First-principles data

Formula & Case & Theory & Remark & Infrared intensity I_⊥ (per cell, field perpendicular to the surface plane) [km/mol] \\
\hline
SiO2(101) (α-cristobalite, 4.9 single silanols/nm²) & band of the torsion of OH bonded to Si (one mode per cell) at the reacting site after the step O-H* + SiMe2(NMe2)2 → O-SiMe2(NMe2)* + HNMe2, supercell cross-section 1.6 nm² & rev-vdW-DF2 & not checked against measurements; the product may have lower forms & 4.4 \\
H-saturated Si(100)-2×1 (two H per dimer, one on each Si) & band of the antisymmetric Ru-C stretch of CH bonded to two C and Ru (mixed with the skeletal bend at CH bonded to two C and Ru; one mode per cell) at the reacting site after the step Si-H* + RuCp2 → Si-Ru(C5H5)* + CpH, supercell cross-section 1.2 nm² & rev-vdW-DF2 & not checked against measurements; the product may have lower forms & 1.4 \\